surface reaction MoNBr2(ads) + H(ads) → MoNBr(ads) + HBr(ads) on Mo/N-terminated β-Mo2N(001) | harmonic transition-state theory on r²SCAN+rVV10//rev-vdW-DF2 (remark: the same calculation in rev-vdW-DF2 missed its lab check on barriers; no saddle, and the path may rise further) | log₁₀(k1/s⁻¹), forward step, per site with θ = 1 for each adsorbed reactant, T = 200 °C: -13.7 | log₁₀(k1/s⁻¹), forward step, per site with θ = 1 for each adsorbed reactant, T = 300 °C: -8.9 | log₁₀(k1/s⁻¹), forward step, per site with θ = 1 for each adsorbed reactant, T = 400 °C: -5.5 | log10 kb (s⁻¹ per site, unit coverages) at 300 °C: 7.0
the reaction Ta(CH3)3Cl2* → Ta(CH2)(CH3)2Cl2* + H* on Al-terminated Al3Ta(110) precovered with 17.2 H per nm², 1.4 nm² cell | harmonic transition-state theory on RPBE//rev-vdW-DF2 (remark: the surface itself rearranges; the layer rearranges into a higher form than its reference, and a lower one may exist; the search may have missed a lower arrangement of the layer; may include a further rebuilding of the surface; a lower path may have been missed; may be too fast, as any rise to the separated fragments isn't counted; the reactant is unbound in this method, so this means little) | log10 of the forward rate constant in s⁻¹ at 200 °C: -5.8 | log10 of the forward rate constant in s⁻¹ at 300 °C: -2.8 | log10 of the forward rate constant in s⁻¹ at 400 °C: -0.7
the reaction Ni(iPr-amd)2* + H* → Ni(iPr-amd)* + HiPr-amd* on Ni/Si-terminated NiSi(010) (axes b < a < c), HiPr-amd: N,N'-diisopropylacetamidine, iPr-amd: N,N'-diisopropylacetamidinate | harmonic transition-state theory on optB88-vdW//rev-vdW-DF2 (remark: the same calculation in rev-vdW-DF2 missed its lab check on barriers; the surface itself rearranges; the barrier may be far too high, as the path may not begin at the reactant's lowest pose; only an estimate, as no saddle converged) | log₁₀(k1/s⁻¹), forward step, per site with θ = 1 for each adsorbed reactant, T = 200 °C: -0.2 | log₁₀(k1/s⁻¹), forward step, per site with θ = 1 for each adsorbed reactant, T = 300 °C: 2.1 | log₁₀(k1/s⁻¹), forward step, per site with θ = 1 for each adsorbed reactant, T = 400 °C: 3.7
reaction Ir(C2H4)2(Cp)* → Ir(C2H4)(Cp)* + C2H4* on Ir(100) | harmonic transition-state theory on r²SCAN+rVV10//rev-vdW-DF2 (remark: the same calculation in rev-vdW-DF2 missed its lab check on barriers) | log10 of the forward rate constant in s⁻¹ at 200 °C: -2.3 | log10 of the forward rate constant in s⁻¹ at 300 °C: 0.7 | log10 of the forward rate constant in s⁻¹ at 400 °C: 2.9 | log10 γ at 300 °C, γ = reaction probability per gas-surface collision: -0.1
reaction Rh(acac)(cod)* + H* → Rh(cod)* + Hacac* on Rh(211) precovered with 11.2 H per nm², 1.78 nm² cell, Hacac: acetylacetone (enol), acac: acetylacetonate, cod: 1,5-cyclooctadiene | harmonic transition-state theory on RPBE//rev-vdW-DF2 (remark: the barrier may be too high, as the path starts above the reactants' lowest state; the barrier may be too low, as DFT didn't follow the whole path; DFT didn't follow the whole path; may be too fast, as any rise to the separated fragments isn't counted) | log₁₀(k1/s⁻¹), forward step, per site with θ = 1 for each adsorbed reactant, T = 200 °C: 4.7 | log₁₀(k1/s⁻¹), forward step, per site with θ = 1 for each adsorbed reactant, T = 300 °C: 6.2 | log₁₀(k1/s⁻¹), forward step, per site with θ = 1 for each adsorbed reactant, T = 400 °C: 7.2
MoOBr3(ads) → MoOBr2(ads) + Br(ads) on Si-terminated Mo5Si3(110) | harmonic transition-state theory on RPBE//rev-vdW-DF2 (remark: the barrier may be too low, as DFT didn't follow the whole path) | log10 of the forward rate constant in s⁻¹ at 200 °C: 10.1 | log10 of the forward rate constant in s⁻¹ at 300 °C: 10.6 | log10 of the forward rate constant in s⁻¹ at 400 °C: 10.8 | log10 kb (s⁻¹ per site, unit coverages) at 300 °C: 4.5
Al(C2H5)3* → Al(C2H5)2* + C2H5* step on an Al-terminated θ-CuAl2(001) slab carrying 1.1 co-adsorbed hfac per nm², 1.83 nm² cell, hfac: hexafluoroacetylacetonate | harmonic transition-state theory on rev-vdW-DF2 (remark: this method missed its lab check on clean surfaces' barriers; the surface itself rearranges; may be too fast, as any rise to the separated fragments isn't counted) | log10 of the forward rate constant in s⁻¹ at 200 °C: 9.6 | log10 of the forward rate constant in s⁻¹ at 300 °C: 10.0 | log10 of the forward rate constant in s⁻¹ at 400 °C: 10.3 | decadic logarithm of the reactive sticking coefficient at 300 °C in the absence of blocking by the layer: 0.0
the reaction SiHCl* → SiCl* + H* on Co/Si-terminated CoSi(100) precovered with 13.7 Si per nm², 1.17 nm² cell | harmonic transition-state theory on RPBE//rev-vdW-DF2 (remark: the surface itself rearranges) | log10 of the forward rate constant in s⁻¹ at 200 °C: 8.8 | log10 of the forward rate constant in s⁻¹ at 300 °C: 9.5 | log10 of the forward rate constant in s⁻¹ at 400 °C: 10.1 | log10 kb (s⁻¹ per site, unit coverages) at 300 °C: 3.3
reaction AlH3(N(CH3)3)* → AlH2(N(CH3)3)* + H* on Al/Rh-terminated RhAl(110) precovered with 15.8 Al per nm², cell cross-section 1.01 nm^2 | harmonic transition-state theory on optB88-vdW//rev-vdW-DF2 (remark: the same calculation in rev-vdW-DF2 missed its lab check on clean surfaces' barriers; the surface itself rearranges; an adsorbed state may be short-lived; the barrier may be too high, as the path starts above the reactants' lowest state; may be too fast, as any rise to the separated fragments isn't counted) | log10 of the forward rate constant in s⁻¹ at 200 °C: 6.7 | log10 of the forward rate constant in s⁻¹ at 300 °C: 7.7 | log10 of the forward rate constant in s⁻¹ at 400 °C: 8.5
decomposition of adsorbed SiBrI2 to adsorbed SiBrI and adsorbed I on silicon-terminated HfSi(210) (indexed with b < c < a) | harmonic transition-state theory on r²SCAN+rVV10//rev-vdW-DF2 (remark: the same calculation in rev-vdW-DF2 missed its lab check on barriers) | log10 of the forward rate constant in s⁻¹ at 200 °C: 11.8 | log10 of the forward rate constant in s⁻¹ at 300 °C: 11.9 | log10 of the forward rate constant in s⁻¹ at 400 °C: 12.0 | log10 kb (s⁻¹ per site, unit coverages) at 300 °C: 8.7
the reaction CHCHCHCHCCH* → CHCHCHCH* + CHC* on Hf/N-terminated HfN(100) | harmonic transition-state theory on r²SCAN+rVV10//rev-vdW-DF2 (remark: the same calculation in rev-vdW-DF2 missed its lab check on barriers; a much lower path may exist) | log10 of the forward rate constant in s⁻¹ at 200 °C: 0.4 | log10 of the forward rate constant in s⁻¹ at 300 °C: 2.6 | log10 of the forward rate constant in s⁻¹ at 400 °C: 4.2 | log10 kb (s⁻¹ per site, unit coverages) at 300 °C: 5.9
the reaction Al(acac)(CH3)* → Al(acac)* + CH3* on Al/Ru-terminated RuAl(110), acac: acetylacetonate | harmonic transition-state theory on r²SCAN+rVV10//rev-vdW-DF2 (remark: the same calculation in rev-vdW-DF2 missed its lab check on barriers; the slab's lower magnetic state isn't used) | log10 of the forward rate constant in s⁻¹ at 200 °C: 7.6 | log10 of the forward rate constant in s⁻¹ at 300 °C: 8.9 | log10 of the forward rate constant in s⁻¹ at 400 °C: 9.8 | log10 kb (s⁻¹ per site, unit coverages) at 300 °C: 11.8
the reaction HCOOH* → HCO* + OH* on Ru(0001) precovered with 0.6 cymene per nm², 1.59 nm² cell, cymene: p-cymene | harmonic transition-state theory on r²SCAN+rVV10//rev-vdW-DF2 (remark: the same calculation in rev-vdW-DF2 missed its lab check on clean surfaces' barriers) | log10 of the forward rate constant in s⁻¹ at 200 °C: 9.8 | log10 of the forward rate constant in s⁻¹ at 300 °C: 10.2 | log10 of the forward rate constant in s⁻¹ at 400 °C: 10.5
reaction Ni(iPr-amd)2* → Ni(iPr-amd)* + iPr-amd* on Al/Ni-terminated NiAl(110) precovered with 2.4 CH3 per nm², 1.64 nm² cell, iPr-amd: N,N'-diisopropylacetamidinate | harmonic transition-state theory on RPBE//rev-vdW-DF2 (remark: only an estimate, as no saddle converged; may be too fast, as any rise to the separated fragments isn't counted; the reactant is unbound in this method, so this means little) | log10 of the forward rate constant in s⁻¹ at 200 °C: 5.6 | log10 of the forward rate constant in s⁻¹ at 300 °C: 6.9 | log10 of the forward rate constant in s⁻¹ at 400 °C: 7.8
surface step Mo(acac)3* → Mo(CH3C(O)CC(CH3)O)(acac)2* + H* on a slab of Mo(110) carrying 14.3 preadsorbed Zn atoms per nm², 1.75 nm² cell, acac: acetylacetonate | harmonic transition-state theory on optB88-vdW//rev-vdW-DF2 (remark: the same calculation in rev-vdW-DF2 missed its lab check on clean surfaces' barriers; may be too fast, as any rise to the separated fragments isn't counted) | log10 of the forward rate constant in s⁻¹ at 200 °C: -5.2 | log10 of the forward rate constant in s⁻¹ at 300 °C: -2.3 | log10 of the forward rate constant in s⁻¹ at 400 °C: -0.3 | log10 γ at 300 °C, γ = reaction probability per gas-surface collision: -14.4
the reaction Si2H6* → SiH3SiH2* + H* on Si-terminated TaSi2(10-12) precovered with 6.5 I per nm², 1.53 nm² cell | harmonic transition-state theory on RPBE//rev-vdW-DF2 (remark: the surface itself rearranges; an adsorbed state may be short-lived; the layer rearranges into a higher form than its reference, and a lower one may exist; the search may have missed a lower arrangement of the layer; the reactant is unbound in this method, so this means little) | log10 of the forward rate constant in s⁻¹ at 200 °C: -10.2 | log10 of the forward rate constant in s⁻¹ at 300 °C: -6.6 | log10 of the forward rate constant in s⁻¹ at 400 °C: -4.1
reaction CuO(iPr-amd)* → CuO* + iPr-amd* on Cu(111), iPr-amd: N,N'-diisopropylacetamidinate | harmonic transition-state theory on RPBE//rev-vdW-DF2 (remark: the saddle has no imaginary mode on a rigid slab) | log10 of the forward rate constant in s⁻¹ at 200 °C: 1.0 | log10 of the forward rate constant in s⁻¹ at 300 °C: 3.0 | log10 of the forward rate constant in s⁻¹ at 400 °C: 4.5 | log10 kb (s⁻¹ per site, unit coverages) at 300 °C: 9.3
reaction Mo((CH3)3CN)2(N(CH3)2)2* → Mo((CH3)3CN)2(N(CH3)2)* + N(CH3)2* on Si-terminated tetragonal MoSi2(112) precovered with 4.8 H per nm², cell cross-section 1.65 nm^2 | harmonic transition-state theory on RPBE//rev-vdW-DF2 (remark: may be too fast, as any rise to the separated fragments isn't counted; the reactant is unbound in this method, so this means little) | log10 of the forward rate constant in s⁻¹ at 200 °C: 11.1 | log10 of the forward rate constant in s⁻¹ at 300 °C: 11.5 | log10 of the forward rate constant in s⁻¹ at 400 °C: 11.8
reaction tmm* → CH2C(CH)CH2* + H* on Al/Cu-terminated η2-CuAl(001) (axes b < c < a), tmm: trimethylenemethane | harmonic transition-state theory on r²SCAN+rVV10//rev-vdW-DF2 (remark: the same calculation in rev-vdW-DF2 missed its lab check on barriers) | log10 of the forward rate constant in s⁻¹ at 200 °C: -5.4 | log10 of the forward rate constant in s⁻¹ at 300 °C: -2.2 | log10 of the forward rate constant in s⁻¹ at 400 °C: 0.1 | log10 kb (s⁻¹ per site, unit coverages) at 300 °C: 5.2
the reaction Ni(CH2CHCH2)* → Ni* + CH2CHCH2* on Ni(111) | harmonic transition-state theory on rev-vdW-DF2 (remark: this method missed its lab check on barriers) | log10 of the forward rate constant in s⁻¹ at 200 °C: 7.8 | log10 of the forward rate constant in s⁻¹ at 300 °C: 8.5 | log10 of the forward rate constant in s⁻¹ at 400 °C: 9.0 | log10 kb (s⁻¹ per site, unit coverages) at 300 °C: 9.8
the reaction SiH3CH3* → CH3* + SiH3* on Si-terminated tetragonal WSi2(112) precovered with 14.5 Si per nm², 1.24 nm² cell | harmonic transition-state theory on RPBE//rev-vdW-DF2 (remark: the surface itself rearranges; the layer rearranges into a lower form than its reference; an adsorbed state may be short-lived; the search may have missed a lower arrangement of the layer) | log10 of the forward rate constant in s⁻¹ at 200 °C: -8.4 | log10 of the forward rate constant in s⁻¹ at 300 °C: -4.9 | log10 of the forward rate constant in s⁻¹ at 400 °C: -2.4
SiFCH3(ads) → SiCH3(ads) + F(ads) on clean Si-terminated ZrSi2(021), axes c < a < b | harmonic transition-state theory on rev-vdW-DF2 (remark: this method missed its lab check on barriers; the barrier may be too low, as DFT didn't follow the whole path) | log10 of the forward rate constant in s⁻¹ at 200 °C: 7.6 | log10 of the forward rate constant in s⁻¹ at 300 °C: 8.5 | log10 of the forward rate constant in s⁻¹ at 400 °C: 9.1 | log10 kb (s⁻¹ per site, unit coverages) at 300 °C: 5.7
reaction SiH3CH3* → SiH2CH3* + H* on Si-terminated PtSi(011) (axes b < a < c) precovered with 3.8 CH3 per nm², cell cross-section 1.58 nm^2 | harmonic transition-state theory on optB88-vdW//rev-vdW-DF2 (remark: the same calculation in rev-vdW-DF2 missed its lab check on clean surfaces' barriers) | log10 of the forward rate constant in s⁻¹ at 200 °C: 5.4 | log10 of the forward rate constant in s⁻¹ at 300 °C: 6.5 | log10 of the forward rate constant in s⁻¹ at 400 °C: 7.2 | log10 kb (s⁻¹ per site, unit coverages) at 300 °C: -2.7 | decadic logarithm of the reactive sticking coefficient at 300 °C in the absence of blocking by the layer: -4.9
reaction Ta(HN(CH3)2)(N(CH3)2)2(NH)* → Ta(N(CH3)2)2(NH)* + HN(CH3)2* on N-terminated ε-TaN(10-11) | harmonic transition-state theory on RPBE//rev-vdW-DF2 | log10 of the forward rate constant in s⁻¹ at 200 °C: 13.0 | log10 of the forward rate constant in s⁻¹ at 300 °C: 13.1 | log10 of the forward rate constant in s⁻¹ at 400 °C: 13.1 | log10 kb (s⁻¹ per site, unit coverages) at 300 °C: 0.2